DFT results

With r2SCAN with a full core hole, we obtain for an O atom (neighbours Ga at 1.85 Å (which has 4 O), Ga at 1.85 Å (4 O), In at 2.31 Å (5 O); 2.44 Å from the defect) at an O vacancy (charge 0; the missing O was bonded to 2 In and 2 Ga; nearest metals In at 1.9 Å, Ga at 2.1 Å, Ga at 2.2 Å, In at 2.4 Å and Zn at 2.9 Å) in a-In–Ga–Zn–O with cation ratio In:Ga:Zn = 2:1:2 (broadening = 1 eV, energy calibrated to expt. ZnO peak) (remark: not checked against measurements; a learned potential made the glass; it may ionize in a larger cell) a cross section at the 1st of 4 maxima in the O K-edge NEXAFS spectrum of 0.85 Mb, a X-ray absorption cross-section σ at the 2nd of 4 O K-edge peaks of 0.76 Mb, an O K-edge absorption cross section at the 3rd of 4 peaks of 0.47 Mb and an oxygen K-edge X-ray absorption cross section at peak 4 of 4 of 0.44 Mb.
With LAK with a full core hole on r2SCAN geometries, we obtain for an O atom (neighbours Ga at 1.83 Å (which has 4 O), Ga at 1.87 Å (4 O), Zn at 1.93 Å (4 O)) in a-In–Ga–Zn–O with cation ratio In:Ga:Zn = 1:2:1 (undefected host, quenched structure no. 7, broadening width 1 eV, energies corrected to reproduce the experimental peak in ZnO) (remark: not checked against measurements; a learned potential made the glass) a cross section at the 1st of 2 maxima in the O K-edge NEXAFS spectrum of 1.26 Mb and a X-ray absorption cross-section σ at the 2nd of 2 O K-edge peaks of 0.36 Mb.
With LAK with a full core hole on r2SCAN geometries, we obtain for an O atom (of a hydroxyl; neighbours In at 2.12 Å (which has 4 O), In at 2.32 Å (5 O), In at 2.60 Å (6 O); H at 0.973 Å; 0.97 Å from the defect) at interstitial H (charge +1; as a hydroxyl; nearest metals In at 2.5 Å, In at 2.7 Å, In at 2.8 Å, Zn at 2.9 Å and Zn at 3.1 Å) in a-In–Ga–Zn–O with cation ratio In:Ga:Zn = 2:1:3 (broadening = 1 eV, energy calibrated to expt. ZnO peak) (remark: not checked against measurements; a learned potential made the glass) a cross section at the 1st of 2 maxima in the O K-edge NEXAFS spectrum of 1.18 Mb and a X-ray absorption cross-section σ at the 2nd of 2 O K-edge peaks of 1.00 Mb.
Calculations on an O atom (neighbours Zn at 1.97 Å (which has 4 O), In at 2.07 Å (6 O), Zn at 2.08 Å (4 O), In at 2.31 Å (6 O)) in amorphous In-Zn oxide (In:Zn = 1:1) (defect-free, quenched sample 5, 1 eV broadening, energy scale calibrated to ZnO's measured peak) with r2SCAN with half a core hole (remark: not checked against measurements; a learned potential made the glass) yield a cross section at the 1st of 2 maxima in the O K-edge NEXAFS spectrum of 0.97 Mb and a X-ray absorption cross-section σ at the 2nd of 2 O K-edge peaks of 1.07 Mb.
Calculations on an O atom (neighbours In at 2.05 Å (which has 5 O), Zn at 2.05 Å (4 O), Zn at 2.06 Å (4 O), In at 2.16 Å (5 O); 2.5 Å from the defect) at an O vacancy (charge +2; the missing O was bonded to 2 In and 2 Zn; nearest metals In at 2.3 Å, In at 2.5 Å, Zn at 2.5 Å, Zn at 2.7 Å and Zn at 2.8 Å) in a-In–Ga–Zn–O with cation ratio In:Ga:Zn = 5:1:3 (broadening = 1 eV, energy calibrated to expt. ZnO peak) with r2SCAN with half a core hole (remark: not checked against measurements; a learned potential made the glass; includes a lasting rearrangement of the glass) yield a cross section at the 1st of 3 maxima in the O K-edge NEXAFS spectrum of 1.23 Mb, a X-ray absorption cross-section σ at the 2nd of 3 O K-edge peaks of 0.86 Mb and an O K-edge absorption cross section at the 3rd of 3 peaks of 0.75 Mb.
With LAK with a full core hole on r2SCAN geometries, we obtain for an O atom (of a hydroxyl; neighbours Ga at 2.00 Å (which has 5 O), In at 2.22 Å (6 O), In at 2.32 Å (5 O); H at 0.991 Å; 0.99 Å from the defect) at interstitial H (charge +1; as a hydroxyl; nearest metals Ga at 2.5 Å, Ga at 2.6 Å, In at 2.8 Å, Ga at 2.8 Å and In at 2.9 Å) in indium gallium oxide (amorphous, 1 In per 5 Ga) (broadening = 1 eV, energy calibrated to expt. ZnO peak) (remark: not checked against measurements; a learned potential made the glass) a cross section at the 1st of 2 maxima in the O K-edge NEXAFS spectrum of 1.17 Mb and a X-ray absorption cross-section σ at the 2nd of 2 O K-edge peaks of 1.30 Mb.
Calculations on an O atom (neighbours Zn at 1.90 Å (which has 4 O), Zn at 1.91 Å (4 O), Zn at 1.92 Å (4 O); 2.16 Å from the defect) at an O vacancy (charge 0; the missing O was bonded to 2 In and 2 Zn; nearest metals Zn at 2.1 Å, Zn at 2.2 Å, In at 2.3 Å, In at 2.6 Å and Zn at 3.3 Å) in amorphous In-Zn oxide (In:Zn = 1:2) (1 eV broadening, energy scale calibrated to ZnO's measured peak) with r2SCAN with half a core hole (remark: not checked against measurements; a learned potential made the glass) yield a cross section at the 1st of 2 maxima in the O K-edge NEXAFS spectrum of 0.88 Mb and a X-ray absorption cross-section σ at the 2nd of 2 O K-edge peaks of 0.64 Mb.
With r2SCAN with half a core hole, we obtain for an O atom (neighbours Zn at 1.90 Å (which has 3 O), Zn at 1.94 Å (4 O), Zn at 1.98 Å (4 O), Zn at 2.03 Å (4 O); 3.02 Å from the defect) at an O vacancy (charge 0; the missing O was bonded to 1 In and 3 Zn; nearest metals In at 2.1 Å, Zn at 2.2 Å, Zn at 2.5 Å, Zn at 2.7 Å and Zn at 3.1 Å) in indium zinc oxide (amorphous, 1 In per 5 Zn) (broadening = 1 eV, energy calibrated to expt. ZnO peak) (remark: not checked against measurements; a learned potential made the glass; it may ionize in a larger cell) an absorption cross-section at the only O K-edge peak of 1.36 Mb.
Calculations on an O atom (neighbours Ga at 1.84 Å (which has 4 O), Ga at 1.88 Å (4 O), In at 2.09 Å (6 O)) in amorphous InGaZnO4 (cooled at 3 K/ps) (defect-free, quenched sample 7, 1 eV broadening, energy scale calibrated to ZnO's measured peak) with r2SCAN with a full core hole (remark: not checked against measurements; a learned potential made the glass) yield a cross section at the 1st of 3 maxima in the O K-edge NEXAFS spectrum of 1.24 Mb, a X-ray absorption cross-section σ at the 2nd of 3 O K-edge peaks of 0.63 Mb and an O K-edge absorption cross section at the 3rd of 3 peaks of 0.40 Mb.
With r2SCAN with half a core hole, we obtain for an O atom (neighbours Zn at 2.07 Å (which has 4 O), In at 2.10 Å (5 O), In at 2.27 Å (4 O), In at 2.29 Å (6 O); 1.7 Å from the defect) at an O vacancy (charge +2; the missing O was bonded to 2 In and 2 Zn; nearest metals In at 2.0 Å, In at 2.2 Å, Zn at 2.6 Å, Zn at 2.9 Å and Zn at 3.1 Å) in a-In–Ga–Zn–O with cation ratio In:Ga:Zn = 3:1:1 (broadening = 1 eV, energy calibrated to expt. ZnO peak) (remark: not checked against measurements; a learned potential made the glass; includes a lasting rearrangement of the glass) a cross section at the 1st of 3 maxima in the O K-edge NEXAFS spectrum of 1.11 Mb, a X-ray absorption cross-section σ at the 2nd of 3 O K-edge peaks of 0.79 Mb and an O K-edge absorption cross section at the 3rd of 3 peaks of 0.51 Mb.
Calculations on an O atom (neighbours In at 2.03 Å (which has 4 O), Zn at 2.07 Å (5 O), In at 2.08 Å (5 O); 2.81 Å from the defect) at an O vacancy (charge 0; the missing O was bonded to 4 In; nearest metals In at 2.0 Å, In at 2.1 Å, In at 2.5 Å, In at 2.7 Å and Ga at 3.4 Å) in a-In–Ga–Zn–O with cation ratio In:Ga:Zn = 4:1:1 (broadening = 1 eV, energy calibrated to expt. ZnO peak) with LAK with a full core hole on r2SCAN geometries (remark: not checked against measurements; a learned potential made the glass) yield a cross section at the 1st of 3 maxima in the O K-edge NEXAFS spectrum of 0.88 Mb, a X-ray absorption cross-section σ at the 2nd of 3 O K-edge peaks of 0.43 Mb and an O K-edge absorption cross section at the 3rd of 3 peaks of 0.50 Mb.
With r2SCAN with a full core hole, we obtain for an O atom (neighbours Ga at 1.91 Å (which has 4 O), Zn at 1.96 Å (4 O), Zn at 2.11 Å (4 O), In at 2.20 Å (5 O); 2.18 Å from the defect) at an O vacancy (charge +2; the missing O was bonded to 3 Ga and 1 Zn; nearest metals Ga at 2.1 Å, Ga at 2.3 Å, Ga at 2.3 Å, Zn at 2.4 Å and Ga at 3.0 Å) in a-In–Ga–Zn–O with cation ratio In:Ga:Zn = 1:3:2 (broadening = 1 eV, energy calibrated to expt. ZnO peak) (remark: not checked against measurements; a learned potential made the glass) a cross section at the 1st of 3 maxima in the O K-edge NEXAFS spectrum of 1.08 Mb, a X-ray absorption cross-section σ at the 2nd of 3 O K-edge peaks of 0.79 Mb and an O K-edge absorption cross section at the 3rd of 3 peaks of 0.56 Mb.
With r2SCAN with a full core hole, we obtain for an O atom (neighbours Ga at 1.81 Å (which has 4 O), Ga at 1.86 Å (5 O), Zn at 2.00 Å (4 O)) in gallium zinc oxide (amorphous, 2 Ga per 1 Zn) (undefected host, quenched structure no. 1, broadening width 1 eV, energies corrected to reproduce the experimental peak in ZnO) (remark: not checked against measurements; a learned potential made the glass) a cross section at the 1st of 3 maxima in the O K-edge NEXAFS spectrum of 1.18 Mb, a X-ray absorption cross-section σ at the 2nd of 3 O K-edge peaks of 0.58 Mb and an O K-edge absorption cross section at the 3rd of 3 peaks of 0.55 Mb.
With r2SCAN with a full core hole, we obtain for an O atom (neighbours Zn at 1.90 Å (which has 4 O), Ga at 1.97 Å (5 O), Zn at 2.02 Å (4 O), Zn at 2.24 Å (4 O)) in gallium zinc oxide (amorphous, 1 Ga per 2 Zn) (undefected host, quenched structure no. 2, broadening width 1 eV, energies corrected to reproduce the experimental peak in ZnO) (remark: not checked against measurements; a learned potential made the glass) a cross section at the 1st of 4 maxima in the O K-edge NEXAFS spectrum of 1.24 Mb, a X-ray absorption cross-section σ at the 2nd of 4 O K-edge peaks of 0.73 Mb, an O K-edge absorption cross section at the 3rd of 4 peaks of 0.49 Mb and an oxygen K-edge X-ray absorption cross section at peak 4 of 4 of 0.41 Mb.
With LAK with a full core hole on r2SCAN geometries, we obtain for an O atom (of a hydroxyl; neighbours Ga at 1.83 Å (which has 4 O), Ga at 1.92 Å (5 O); H at 1.013 Å; 1.01 Å from the defect) at interstitial H (charge +1; as a hydroxyl; nearest metals Zn at 2.5 Å, Ga at 2.5 Å, Ga at 2.5 Å, Ga at 2.6 Å and Zn at 2.8 Å) in gallium zinc oxide (amorphous, 1 Ga per 1 Zn) (broadening = 1 eV, energy calibrated to expt. ZnO peak) (remark: not checked against measurements; a learned potential made the glass; includes a lasting rearrangement of the glass) a cross section at the 1st of 3 maxima in the O K-edge NEXAFS spectrum of 0.79 Mb, a X-ray absorption cross-section σ at the 2nd of 3 O K-edge peaks of 1.30 Mb and an O K-edge absorption cross section at the 3rd of 3 peaks of 0.95 Mb.
Calculations on an O atom (neighbours Ga at 1.90 Å (which has 4 O), Zn at 1.94 Å (4 O), Ga at 2.06 Å (5 O), In at 2.41 Å (5 O)) in a-In–Ga–Zn–O with cation ratio In:Ga:Zn = 1:1:2 (undefected host, quenched structure no. 8, broadening width 1 eV, energies corrected to reproduce the experimental peak in ZnO) with r2SCAN with a full core hole (remark: not checked against measurements; a learned potential made the glass) yield a cross section at the 1st of 3 maxima in the O K-edge NEXAFS spectrum of 1.26 Mb, a X-ray absorption cross-section σ at the 2nd of 3 O K-edge peaks of 0.86 Mb and an O K-edge absorption cross section at the 3rd of 3 peaks of 0.34 Mb.
With LAK with a full core hole on r2SCAN geometries, we obtain for an O atom (neighbours Ga at 1.97 Å (which has 5 O), In at 2.17 Å (6 O), Ga at 2.18 Å (5 O), In at 2.19 Å (7 O)) in indium gallium oxide (amorphous, 2 In per 1 Ga) (undefected host, quenched structure no. 5, broadening width 1 eV, energies corrected to reproduce the experimental peak in ZnO) (remark: not checked against measurements; a learned potential made the glass) a cross section at the 1st of 3 maxima in the O K-edge NEXAFS spectrum of 1.06 Mb, a X-ray absorption cross-section σ at the 2nd of 3 O K-edge peaks of 0.69 Mb and an O K-edge absorption cross section at the 3rd of 3 peaks of 0.59 Mb.
With r2SCAN with a full core hole, we obtain for an O atom (of a hydroxyl; neighbours In at 2.18 Å (which has 6 O), In at 2.29 Å (6 O), In at 2.56 Å (6 O); H at 0.975 Å; 0.97 Å from the defect) at interstitial H (charge +1; as a hydroxyl; nearest metals Zn at 2.5 Å, In at 2.6 Å, In at 2.7 Å, In at 2.9 Å and In at 3.1 Å) in indium zinc oxide (amorphous, 5 In per 1 Zn) (broadening = 1 eV, energy calibrated to expt. ZnO peak) (remark: not checked against measurements; a learned potential made the glass) a cross section at the 1st of 3 maxima in the O K-edge NEXAFS spectrum of 0.96 Mb, a X-ray absorption cross-section σ at the 2nd of 3 O K-edge peaks of 1.42 Mb and an O K-edge absorption cross section at the 3rd of 3 peaks of 0.49 Mb.
Calculations on an O atom (neighbours Ga at 1.86 Å (which has 4 O), Ga at 1.87 Å (4 O), In at 2.29 Å (5 O)) in indium gallium oxide (amorphous, 1 In per 2 Ga) (undefected host, quenched structure no. 5, broadening width 1 eV, energies corrected to reproduce the experimental peak in ZnO) with LAK with a full core hole on r2SCAN geometries (remark: not checked against measurements; a learned potential made the glass) yield a cross section at the 1st of 3 maxima in the O K-edge NEXAFS spectrum of 1.22 Mb, a X-ray absorption cross-section σ at the 2nd of 3 O K-edge peaks of 0.70 Mb and an O K-edge absorption cross section at the 3rd of 3 peaks of 0.70 Mb.
With LAK with a full core hole on r2SCAN geometries, we obtain for an O atom (of a hydroxyl; neighbours Zn at 2.08 Å (which has 4 O), In at 2.17 Å (6 O), Zn at 2.21 Å (6 O); H at 0.972 Å; 0.97 Å from the defect) at interstitial H (charge +1; as a hydroxyl; nearest metals Zn at 2.5 Å, In at 2.6 Å, Zn at 2.7 Å, Ga at 2.9 Å and Zn at 2.9 Å) in amorphous In-Ga-Zn oxide (In:Ga:Zn = 2:1:1) (1 eV broadening, energy scale calibrated to ZnO's measured peak) (remark: not checked against measurements; a learned potential made the glass; includes a lasting rearrangement of the glass) an absorption cross-section at the only O K-edge peak of 1.47 Mb.
Calculations on an O atom (neighbours Ga at 1.87 Å (which has 4 O), Ga at 1.89 Å (4 O), Ga at 2.03 Å (5 O), Zn at 2.49 Å (5 O)) in gallium zinc oxide (amorphous, 5 Ga per 1 Zn) (undefected host, quenched structure no. 8, broadening width 1 eV, energies corrected to reproduce the experimental peak in ZnO) with r2SCAN with a full core hole (remark: not checked against measurements; a learned potential made the glass) yield a cross section at the 1st of 2 maxima in the O K-edge NEXAFS spectrum of 1.19 Mb and a X-ray absorption cross-section σ at the 2nd of 2 O K-edge peaks of 0.84 Mb.
With LAK with a full core hole on r2SCAN geometries, we obtain for an O atom (neighbours Ga at 1.84 Å (which has 4 O), Ga at 1.88 Å (5 O), Ga at 1.93 Å (5 O)) in a-In–Ga–Zn–O with cation ratio In:Ga:Zn = 1:4:1 (undefected host, quenched structure no. 8, broadening width 1 eV, energies corrected to reproduce the experimental peak in ZnO) (remark: not checked against measurements; a learned potential made the glass) a cross section at the 1st of 2 maxima in the O K-edge NEXAFS spectrum of 1.14 Mb and a X-ray absorption cross-section σ at the 2nd of 2 O K-edge peaks of 0.77 Mb.
Calculations on an O atom (neighbours Ga at 2.10 Å (which has 5 O), In at 2.20 Å (5 O), In at 2.21 Å (5 O), In at 2.21 Å (6 O)) in indium gallium oxide (amorphous, 3 In per 1 Ga) (undefected host, quenched structure no. 8, broadening width 1 eV, energies corrected to reproduce the experimental peak in ZnO) with LAK with a full core hole on r2SCAN geometries (remark: not checked against measurements; a learned potential made the glass) yield a cross section at the 1st of 2 maxima in the O K-edge NEXAFS spectrum of 1.31 Mb and a X-ray absorption cross-section σ at the 2nd of 2 O K-edge peaks of 0.68 Mb.
With r2SCAN with a full core hole, we obtain for an O atom (of a hydroxyl; neighbours In at 2.14 Å (which has 5 O), In at 2.37 Å (6 O), In at 2.43 Å (5 O); H at 0.986 Å; 0.99 Å from the defect) at interstitial H (charge +1; as a hydroxyl; nearest metals In at 2.5 Å, In at 2.6 Å, In at 2.8 Å, In at 2.9 Å and Ga at 3.1 Å) in a-In–Ga–Zn–O with cation ratio In:Ga:Zn = 2:3:1 (broadening = 1 eV, energy calibrated to expt. ZnO peak) (remark: not checked against measurements; a learned potential made the glass) a cross section at the 1st of 3 maxima in the O K-edge NEXAFS spectrum of 0.84 Mb, a X-ray absorption cross-section σ at the 2nd of 3 O K-edge peaks of 1.55 Mb and an O K-edge absorption cross section at the 3rd of 3 peaks of 0.69 Mb.